| crystal | space group | functional | interband ε2 averaged over 800–2500 nm |
|---|---|---|---|
| Cu5AuGe2 | I4/mmm | r2SCAN | 32 |